Relaxed structures from a DFT study of randomly placed Ga atoms on Ta sites in Ta (Im-3m); 12.0 per 100 lattice sites

They can include metastable forms, forms that only their symmetry keeps from distorting, and reference structures, such as a clean host or a free molecule. Many lattices were held, and may come from another functional. Learned potentials proposed many of the starting structures, and made any amorphous part.

A periodic cell (24 Ga and 176 Ta atoms), relaxed in PBEsol with the lattice free:
200
Lattice="-3.2392 -6.4886 -13.1099 3.2451 -13.0003 6.5649 -14.5705 -1.6216 4.9143" pbc="T T T"
Ta -4.844 -8.095 -11.488
Ta -3.258 -9.772 -9.883
Ta -6.468 -6.461 -9.86
Ta -6.466 -9.723 -9.849
Ta -3.284 -6.501 -9.819
Ga -1.436 -14.669 -8.19
Ta -8.06 -11.367 -8.183
Ta -4.858 -11.411 -8.215
Ta -1.621 -11.402 -8.237
Ga -1.689 -8.153 -8.219
Ta -14.632 -8.093 -8.204
Ta -11.413 -8.13 -8.238
Ta -8.117 -8.121 -8.222
Ta -4.849 -8.126 -8.176
Ta -4.852 -4.829 -8.192
Ta -3.179 -16.172 -6.581
Ta -3.207 -13.051 -6.615
Ta -9.746 -12.993 -6.606
Ta -12.938 -9.787 -6.555
Ga -9.774 -9.78 -6.628
Ta -6.454 -9.767 -6.551
Ta -3.185 -9.812 -6.551
Ta -13.012 -6.503 -6.55
Ta -9.73 -6.525 -6.572
Ta -6.473 -6.507 -6.586
Ta -3.226 -6.5 -6.555
Ta -6.51 -16.241 -6.525
Ta -6.482 -12.984 -6.516
Ta -16.198 -9.705 -6.528
Ga -12.914 -12.96 -6.414
Ta -8.202 -17.804 -4.955
Ta -1.508 -14.573 -4.973
Ta -4.866 -8.177 -4.962
Ta -1.547 -8.185 -4.994
Ta -4.921 -17.844 -4.917
Ta -1.594 -17.812 -4.912
Ta -14.535 -14.631 -4.924
Ta -11.243 -14.624 -4.877
Ta -8.158 -14.639 -4.918
Ta -4.847 -14.616 -4.913
Ta -11.281 -11.359 -4.885
Ta -8.104 -11.382 -4.911
Ta -4.824 -11.386 -4.894
Ta -1.534 -11.414 -4.937
Ta -14.564 -11.313 -4.887
Ta -14.518 -8.181 -4.882
Ta -11.36 -8.132 -4.911
Ta -8.087 -8.097 -4.92
Ta -8.061 -4.9 -4.939
Ta -1.623 -4.864 -4.911
Ta -4.879 -4.838 -4.92
Ga -3.23 -6.577 -3.439
Ta -9.777 -19.471 -3.303
Ta -6.521 -19.478 -3.266
Ta -12.888 -16.285 -3.322
Ta -6.496 -16.234 -3.278
Ta -3.224 -16.224 -3.304
Ta -12.944 -12.976 -3.308
Ta -6.447 -12.99 -3.253
Ta -3.156 -12.994 -3.301
Ta -6.451 -9.753 -3.275
Ta -9.686 -9.727 -3.261
Ta -3.172 -9.731 -3.296
Ta -12.951 -6.49 -3.282
Ta -9.717 -6.477 -3.3
Ta -6.43 -6.518 -3.285
Ta -16.227 -6.436 -3.323
Ta -6.465 -3.259 -3.265
Ta -0.029 -16.172 -3.249
Ta -9.71 -13.012 -3.247
Ga 0.014 -13.008 -3.245
Ta -12.943 -9.741 -3.237
Ta -3.216 -3.239 -3.24
Ga -9.731 -16.24 -3.097
Ga -14.477 -14.589 -1.759
Ta -14.578 -11.439 -1.697
Ta -11.35 -11.375 -1.683
Ta -11.298 -8.09 -1.66
Ga -14.641 -8.037 -1.703
Ta -14.595 -4.883 -1.651
Ta -14.485 -20.993 -1.598
Ta -14.454 -17.982 -1.648
Ta -11.434 -17.934 -1.618
Ta -8.121 -17.919 -1.596
Ta -4.879 -17.883 -1.64
Ta -11.413 -14.59 -1.605
Ta -8.056 -14.586 -1.562
Ta -4.821 -14.603 -1.61
Ta -1.591 -14.563 -1.581
Ta -8.089 -11.379 -1.631
Ta -4.788 -11.337 -1.63
Ta -1.543 -11.338 -1.608
Ta -8.056 -8.101 -1.616
Ta -4.802 -8.095 -1.629
Ta -1.64 -8.114 -1.615
Ta -1.652 -5.051 -1.631
Ta -11.342 -4.902 -1.633
Ta -8.038 -4.874 -1.604
Ta -4.788 -4.941 -1.643
Ga -1.579 -1.516 -1.61
Ga -13.003 -9.747 -0.175
Ta -12.987 -16.217 -0.016
Ta -9.768 -16.234 0.003
Ta -6.484 -16.244 0.007
Ta -3.243 -16.231 0.002
Ta 0.004 -16.234 0.042
Ta -12.984 -12.984 0.031
Ta -9.756 -12.978 0.021
Ta -6.466 -12.964 0.029
Ta -3.17 -12.976 0.034
Ta -3.203 -9.753 0.026
Ta -9.729 -9.748 0.021
Ta -6.477 -9.748 0.001
Ta -12.981 -6.512 -0.006
Ta -9.75 -6.513 0.015
Ta -9.715 -3.259 -0.031
Ta -6.44 -3.251 -0.003
Ta -3.192 -3.244 -0.015
Ta 0.013 -3.249 -0.002
Ta 0.015 -9.748 0.066
Ta -6.427 -6.514 0.052
Ta 0.04 -6.489 0.082
Ga -12.919 -19.517 0.206
Ga -0.022 -12.973 0.171
Ga -3.271 -6.548 0.161
Ta -8.125 -17.886 1.599
Ta -8.095 -14.62 1.641
Ta -4.809 -14.602 1.64
Ta -14.501 -11.252 1.649
Ta -11.406 -11.321 1.649
Ta -11.457 -8.244 1.597
Ta -14.549 -8.146 1.625
Ta -8.083 -4.889 1.646
Ta -1.632 -4.878 1.633
Ta -11.419 -4.823 1.562
Ta -4.855 -4.787 1.635
Ta -4.878 -1.613 1.638
Ta -11.32 -17.831 1.67
Ta -1.64 -14.661 1.715
Ta 1.626 -14.651 1.679
Ta -11.377 -14.586 1.65
Ta -8.127 -11.351 1.687
Ta -4.882 -11.374 1.677
Ta -1.624 -11.316 1.715
Ta 1.617 -11.34 1.701
Ta -4.865 -8.231 1.661
Ta -1.585 -8.17 1.692
Ta -8.115 -8.096 1.662
Ta -14.603 -4.919 1.681
Ta -8.098 -1.666 1.662
Ga -9.931 -6.477 3.068
Ga -6.353 -6.488 3.242
Ta -3.277 -6.475 3.205
Ta -9.749 -16.254 3.278
Ga -6.434 -16.273 3.27
Ta -12.989 -16.19 3.331
Ta -12.957 -13.009 3.331
Ta -9.776 -12.99 3.273
Ta -6.46 -13.045 3.322
Ta -0.011 -12.94 3.312
Ta -3.283 -9.784 3.304
Ta -9.776 -9.732 3.291
Ta -6.506 -9.701 3.342
Ta 0.019 -9.722 3.346
Ta -12.966 -6.524 3.271
Ta 0.039 -6.546 3.339
Ta -9.748 -3.288 3.259
Ta -6.501 -3.284 3.307
Ta -13.003 -3.226 3.272
Ga -3.247 -12.975 3.353
Ga -12.908 -9.729 3.459
Ta -8.234 -7.94 4.774
Ta -8.204 -5.001 4.821
Ta -8.112 -14.653 4.88
Ta -4.816 -14.665 4.939
Ta -1.59 -14.645 4.947
Ta -8.068 -11.382 4.914
Ta 1.679 -11.338 4.898
Ta -4.773 -8.08 4.883
Ga -1.753 -8.116 4.905
Ta -11.349 -4.859 4.934
Ta -11.335 -14.569 4.971
Ta -4.933 -11.383 4.999
Ta -1.619 -11.342 4.97
Ta -11.276 -8.012 4.954
Ga -11.251 -11.434 5.051
Ga -6.543 -9.52 6.337
Ta -9.757 -16.249 6.541
Ta -12.922 -9.736 6.541
Ta -9.638 -9.644 6.533
Ga -6.497 -13.132 6.552
Ta -9.589 -13.017 6.599
Ta -3.258 -12.984 6.567
Ta 0.036 -12.918 6.596
Ta -12.926 -6.498 6.575
Ta -11.231 -11.336 8.114
Ta -7.931 -11.243 8.078
Ta -8.072 -14.717 8.194
Ta -11.316 -14.596 8.177
Ga -9.61 -12.955 9.629

A periodic cell (24 Ga and 176 Ta atoms), relaxed in PBEsol with the lattice free:
200
Lattice="-0.0089 -6.4714 -13.0456 -13.0405 -6.4703 3.252 -6.5456 12.9731 -6.5421" pbc="T T T"
Ga -8.178 4.872 -17.944
Ta -6.566 0.014 -16.314
Ta -16.307 0.075 -16.336
Ta -9.792 0.058 -16.313
Ta -13.077 3.278 -16.311
Ta -9.836 3.256 -16.335
Ta -6.519 3.284 -16.294
Ta -6.549 6.509 -16.31
Ta -17.957 -1.561 -14.711
Ta -14.671 -1.572 -14.697
Ta -11.431 -1.606 -14.68
Ta -4.922 -1.633 -14.683
Ta -17.971 1.598 -14.661
Ta -11.441 1.626 -14.698
Ta -4.908 1.613 -14.662
Ta -8.153 1.66 -14.69
Ta -11.439 4.931 -14.726
Ta -8.158 4.87 -14.708
Ta -8.191 -1.615 -14.639
Ta -14.638 1.621 -14.636
Ta -6.555 -3.303 -13.063
Ga -16.327 -3.207 -13.074
Ta -9.813 -0.006 -13.069
Ta -6.539 -0.025 -13.056
Ta -16.313 3.287 -13.071
Ga -9.808 3.305 -13.059
Ta -6.496 3.25 -13.059
Ga -6.558 6.509 -13.075
Ta -13.094 -6.486 -13.038
Ta -9.807 -3.292 -13.04
Ta -13.069 -3.249 -13.016
Ta -3.29 -3.247 -13.024
Ta -16.32 0.01 -13.042
Ta -13.045 0.01 -13.046
Ta -3.308 -0.015 -13.046
Ta -13.026 3.302 -13.024
Ta -9.718 6.437 -13.041
Ta -4.882 -4.859 -11.464
Ta -17.942 1.651 -11.459
Ta -8.174 8.144 -11.451
Ta -14.688 -8.09 -11.434
Ta -11.361 -8.13 -11.401
Ta -8.219 -8.121 -11.426
Ta -4.932 -8.099 -11.423
Ta -14.708 -4.852 -11.396
Ta -11.451 -4.944 -11.446
Ta -8.178 -4.872 -11.397
Ta -1.658 -4.866 -11.397
Ta -8.166 -1.696 -11.414
Ta -4.909 -1.661 -11.439
Ta -17.937 -1.606 -11.407
Ta -14.684 -1.599 -11.384
Ta -11.472 -1.6 -11.427
Ta -1.663 -1.592 -11.369
Ta -14.681 1.64 -11.434
Ta -11.401 1.631 -11.441
Ta -8.163 1.59 -11.446
Ta -4.921 1.596 -11.395
Ta -8.13 4.846 -11.397
Ta -14.68 4.915 -11.4
Ta -11.426 4.902 -11.386
Ta -4.908 4.874 -11.392
Ta -9.743 6.524 -9.858
Ta -13.072 -9.715 -9.757
Ta -13.051 -6.509 -9.791
Ta -9.787 -6.473 -9.796
Ta -3.274 -6.456 -9.805
Ta -6.527 -6.435 -9.818
Ga -9.922 -3.254 -9.814
Ga -6.442 -3.302 -9.789
Ta -13.139 -3.231 -9.752
Ta -16.327 0.049 -9.807
Ta -9.788 -0.018 -9.799
Ta -6.543 -0.029 -9.82
Ta -13.028 0.069 -9.78
Ta -19.564 3.233 -9.781
Ta -16.34 3.232 -9.821
Ta -9.757 3.237 -9.832
Ta -6.517 3.22 -9.807
Ta -13.073 3.269 -9.771
Ta -13.041 6.535 -9.789
Ta -6.533 6.496 -9.767
Ta -6.516 9.785 -9.829
Ta -16.292 -3.225 -9.67
Ta -3.331 -3.181 -9.705
Ta -3.35 -0.107 -9.687
Ga -9.729 -9.727 -9.63
Ga -11.307 4.91 -8.278
Ta -8.097 -8.015 -8.152
Ta -11.449 -4.878 -8.175
Ta -8.144 -4.792 -8.175
Ta -1.676 -4.837 -8.166
Ta -8.13 -1.656 -8.242
Ta -8.178 1.598 -8.195
Ta -14.696 1.664 -8.169
Ta -11.398 1.689 -8.189
Ta -8.196 4.845 -8.168
Ta -17.912 4.927 -8.185
Ga -14.807 4.933 -8.217
Ta -8.165 8.163 -8.228
Ta -11.432 -8.075 -8.134
Ga -14.719 -5.021 -8.111
Ga -4.84 -4.978 -8.075
Ta -11.431 -1.583 -8.142
Ga -1.517 -1.632 -8.133
Ga -14.681 -1.454 -8.131
Ga -5.061 -1.509 -8.067
Ta -17.936 1.647 -8.145
Ta -4.917 1.611 -8.143
Ta -4.917 4.852 -8.144
Ta -11.403 8.066 -8.133
Ta -4.938 8.128 -8.145
Ta -16.271 -3.245 -6.565
Ta -13.109 -3.225 -6.6
Ta -9.793 -3.212 -6.574
Ta -3.337 -3.137 -6.604
Ta -3.208 0.015 -6.574
Ta -3.29 3.215 -6.562
Ta -13.023 3.36 -6.618
Ta -13.015 6.423 -6.594
Ta -9.817 9.746 -6.571
Ta -6.536 9.759 -6.55
Ta -13.053 -9.743 -6.543
Ta -13.023 -6.5 -6.531
Ta -9.794 -6.456 -6.53
Ta -6.535 -6.447 -6.475
Ta -6.53 -3.22 -6.549
Ta -9.829 0.032 -6.542
Ga -6.648 0.048 -6.489
Ta -16.348 0.073 -6.496
Ta -13.043 0.127 -6.512
Ta -6.588 3.217 -6.501
Ta -16.306 3.287 -6.524
Ta -9.834 3.278 -6.518
Ta -6.58 6.508 -6.517
Ta -16.317 6.599 -6.543
Ga -9.717 6.56 -6.513
Ta -14.692 -4.88 -4.955
Ta -4.845 -4.859 -4.98
Ta -11.457 -4.842 -4.996
Ta -11.453 -1.579 -4.976
Ta -4.902 -1.563 -4.953
Ta -11.409 -8.096 -4.897
Ta -8.132 -4.793 -4.93
Ta -14.691 -1.581 -4.941
Ga -8.215 -1.648 -4.909
Ta -1.637 -1.606 -4.938
Ta -4.913 1.577 -4.884
Ta -14.699 1.7 -4.903
Ta -11.409 1.687 -4.892
Ta -8.228 1.662 -4.887
Ta -14.677 4.947 -4.922
Ta -8.203 4.86 -4.909
Ta -4.934 4.867 -4.916
Ta -17.94 4.959 -4.918
Ta -11.454 8.132 -4.921
Ta -4.936 8.108 -4.914
Ta -14.659 8.159 -4.948
Ga -11.438 4.837 -4.799
Ta -8.139 8.152 -4.848
Ga -9.905 -3.258 -3.426
Ta -13.002 -6.4 -3.271
Ta -9.816 -6.396 -3.322
Ga -6.351 -3.28 -3.286
Ta -13.049 -3.217 -3.34
Ta -3.294 -3.242 -3.301
Ta -16.314 0.022 -3.297
Ta -13.054 0.041 -3.336
Ta -9.787 0.002 -3.305
Ta -6.57 -0.045 -3.295
Ta -3.274 0.004 -3.297
Ga -6.567 3.228 -3.266
Ta -3.256 3.246 -3.284
Ta -16.332 3.285 -3.284
Ta -13.057 6.533 -3.308
Ta -3.277 6.469 -3.267
Ta -13.125 3.234 -3.225
Ta -9.786 3.236 -3.241
Ta -8.201 -1.736 -1.789
Ta -11.394 -4.793 -1.659
Ta -8.165 -4.745 -1.738
Ta -14.696 -1.598 -1.659
Ga -11.464 -1.577 -1.712
Ta -4.908 -1.592 -1.657
Ta -4.91 1.598 -1.659
Ta -14.656 -4.82 -1.649
Ta -1.656 -1.606 -1.649
Ta -8.181 1.532 -1.627
Ta -14.7 1.612 -1.645
Ta -11.435 1.593 -1.603
Ta -1.629 1.622 -1.633
Ta -6.543 -3.228 -0.06
Ta -9.778 -0.096 -0.053
Ta -13.028 -6.426 -0.027
Ta -13.012 -3.215 -0.034
Ga -9.758 -3.22 -0.05
Ga -6.587 -0.059 -0.021
Ta -3.245 0 -0.006
Ta -11.378 -4.754 1.631
Ta -13.031 -6.443 3.234

A periodic cell (24 Ga and 176 Ta atoms), relaxed in PBEsol with the lattice free:
200
Lattice="-0.0112 -6.5118 13.0476 -0.0029 -13.0398 -6.5317 16.2381 0.0086 -0.0095" pbc="T T T"
Ta 6.522 -12.998 -6.515
Ta 1.605 -11.408 -4.914
Ta 4.85 -11.382 -4.878
Ga 8.148 -11.393 -4.886
Ta 11.355 -11.435 -4.865
Ta 14.681 -11.398 -4.942
Ta 3.222 -13.029 -3.28
Ta 12.994 -13.023 -3.291
Ta 3.247 -9.764 -3.287
Ta 9.764 -9.753 -3.279
Ta 12.991 -9.788 -3.279
Ta 16.219 -9.754 -3.269
Ta 3.23 -6.534 -3.267
Ta 6.511 -13.058 -3.248
Ta 9.727 -13.054 -3.239
Ga 0.006 -13.045 -3.224
Ta 6.51 -9.779 -3.228
Ta 11.386 -11.408 -1.653
Ta 1.615 -8.147 -1.659
Ta 11.373 -8.121 -1.67
Ta 8.102 -4.862 -1.659
Ta 11.353 -4.853 -1.672
Ta 14.622 -4.87 -1.66
Ta 1.624 -4.835 -1.681
Ta 1.609 -14.682 -1.601
Ta 4.844 -14.681 -1.619
Ta 8.129 -14.67 -1.614
Ta 11.371 -14.692 -1.621
Ta 14.598 -14.68 -1.62
Ta 1.644 -11.398 -1.63
Ta 4.839 -11.396 -1.647
Ta 8.126 -11.403 -1.63
Ta 14.605 -11.38 -1.622
Ta 14.612 -8.151 -1.642
Ta 4.867 -8.131 -1.616
Ta 8.128 -8.127 -1.634
Ta 4.857 -4.876 -1.62
Ta 9.778 -13.008 -0.055
Ta 3.25 -13.031 0.006
Ta 6.467 -13.028 -0.017
Ta 12.956 -13.03 -0.015
Ta 16.222 -13.031 -0.004
Ta 0.035 -9.794 -0.017
Ta 3.231 -9.763 0.05
Ta 6.482 -9.793 0.008
Ta 9.756 -9.775 -0.015
Ta 12.972 -9.746 0.028
Ta 3.212 -6.497 0.002
Ta 6.506 -6.516 0.013
Ta 9.767 -6.505 0.003
Ta 12.987 -6.495 -0.049
Ta 16.226 -6.455 -0.014
Ta 13.011 -3.259 -0.028
Ta 0.003 -3.234 -0.033
Ta 3.243 -3.218 -0.024
Ta 6.476 -3.229 0.018
Ta 9.74 -3.21 -0.031
Ga 8.158 -14.633 1.5
Ta 14.549 -14.644 1.522
Ta 1.601 -14.679 1.625
Ta 4.914 -14.669 1.624
Ta 11.33 -14.646 1.641
Ta 14.648 -11.481 1.602
Ta 11.358 -11.387 1.623
Ta 11.406 -8.154 1.639
Ga 14.648 -8.153 1.601
Ta 4.866 -8.15 1.642
Ta 4.885 -4.854 1.62
Ta 8.132 -4.889 1.618
Ta 11.354 -4.889 1.612
Ta 1.609 -4.836 1.623
Ta 14.598 -4.811 1.592
Ta 1.622 -1.622 1.614
Ta 4.843 -1.622 1.632
Ta 8.124 -1.615 1.609
Ta 11.392 -1.609 1.608
Ta 14.633 -1.594 1.62
Ta 1.595 -11.435 1.658
Ta 4.864 -11.434 1.654
Ta 8.12 -11.436 1.659
Ta 1.578 -8.127 1.656
Ta 8.129 -8.134 1.651
Ga 16.155 -16.214 3.147
Ga 6.491 -16.335 3.243
Ta 12.997 -16.241 3.249
Ta 3.297 -13.118 3.241
Ta 16.186 -13.114 3.21
Ta 9.777 -9.819 3.24
Ta 13.042 -9.809 3.238
Ta 3.261 -6.48 3.229
Ta 9.755 -6.535 3.242
Ga 13.013 -6.458 3.225
Ta 16.2 -6.448 3.19
Ta 16.214 -3.255 3.247
Ta 3.257 -16.275 3.251
Ta 9.744 -16.153 3.289
Ta 6.537 -13.083 3.285
Ta 9.692 -13.031 3.299
Ga 12.985 -13.04 3.253
Ta 3.184 -9.797 3.296
Ta 6.471 -9.783 3.258
Ta 16.229 -9.758 3.286
Ta 6.47 -6.524 3.28
Ta 9.749 -3.259 3.27
Ta 12.98 -3.253 3.255
Ta 3.231 -3.247 3.272
Ta 6.517 -3.245 3.279
Ga 1.587 -11.563 4.748
Ta 11.356 -17.866 4.836
Ta 14.628 -17.881 4.838
Ga 1.553 -17.779 4.81
Ta 4.882 -14.709 4.844
Ta 14.623 -8.125 4.826
Ga 1.589 -8.023 4.845
Ta 11.353 -4.886 4.842
Ta 4.865 -17.944 4.917
Ta 8.141 -17.844 4.888
Ta 1.593 -14.682 4.87
Ta 11.384 -14.666 4.868
Ta 4.84 -11.439 4.901
Ta 8.089 -11.404 4.906
Ta 11.353 -11.423 4.9
Ta 14.64 -11.418 4.861
Ta 4.806 -8.17 4.911
Ta 8.126 -8.177 4.898
Ga 11.34 -8.197 4.888
Ta 1.586 -4.894 4.91
Ta 4.855 -4.905 4.91
Ta 8.146 -4.902 4.922
Ta 14.594 -4.897 4.916
Ga 8.094 -14.694 5
Ga 14.614 -14.68 4.963
Ta 0.009 -19.492 6.413
Ta 13.049 -9.766 6.444
Ga 3.205 -19.526 6.518
Ta 9.762 -19.533 6.507
Ta 12.995 -19.496 6.481
Ta 3.254 -16.298 6.49
Ta 9.775 -16.315 6.509
Ga 12.96 -16.338 6.548
Ta 0.015 -13.057 6.483
Ga 3.266 -13.112 6.503
Ta 6.45 -13.064 6.525
Ta 12.986 -13.002 6.508
Ta 3.155 -9.856 6.457
Ta 0.095 -9.818 6.472
Ta 6.404 -9.802 6.513
Ta 12.967 -6.558 6.515
Ta 6.511 -6.51 6.529
Ta 9.778 -6.468 6.489
Ta 16.187 -6.514 6.542
Ta 6.485 -3.28 6.534
Ta 9.744 -3.329 6.539
Ga 12.941 -3.288 6.532
Ta 16.222 -3.271 6.537
Ta 0.031 -16.283 6.56
Ta 6.448 -16.285 6.568
Ga 9.739 -12.997 6.551
Ta 9.688 -9.778 6.554
Ta 3.221 -6.548 6.57
Ta 3.266 -3.294 6.56
Ta 1.593 -14.667 8.121
Ta 8.101 -14.665 8.137
Ta 14.594 -14.65 8.13
Ta 11.369 -14.637 8.101
Ta 4.809 -11.411 8.142
Ta 11.363 -11.371 8.133
Ta 14.625 -11.425 8.095
Ta 8.088 -8.142 8.132
Ta 11.36 -8.15 8.122
Ta 14.611 -8.121 8.096
Ta 4.876 -14.666 8.184
Ga 1.598 -11.385 8.23
Ta 8.036 -11.376 8.154
Ta 1.618 -8.182 8.185
Ta 4.847 -8.146 8.156
Ta 1.633 -4.92 8.162
Ta 4.866 -4.915 8.166
Ta 8.142 -4.867 8.18
Ga 11.319 -4.894 8.238
Ta 14.585 -4.862 8.156
Ta 12.995 -13.02 9.742
Ta 16.121 -9.768 9.727
Ta 13.016 -9.723 9.744
Ta 0.003 -13.013 9.783
Ta 6.444 -13.021 9.762
Ta 9.709 -13.027 9.753
Ta 6.44 -9.751 9.787
Ga 3.331 -9.734 9.825
Ta 9.747 -9.744 9.758
Ga 9.694 -6.555 9.829
Ta 0.031 -6.546 9.768
Ta 3.169 -6.502 9.819
Ta 6.502 -6.466 9.803
Ta 13.02 -6.481 9.755
Ga 1.555 -8.239 11.351
Ta 4.896 -8.059 11.431
Ta 8.054 -8.131 11.433
Ta 11.395 -8.104 11.411
Ta 14.608 -8.087 11.408
